DFT results

| formula | space group | method | average Ce Bader charge [e] | average N Bader charge [e] | average Cl Bader charge [e] | average F Bader charge [e] |
|---|---|---|---|---|---|---|
| Ce$_2$Cl$_2$FN | Ibam | r2SCAN+U | 2.02 | -1.63 | -0.79 | -0.83 |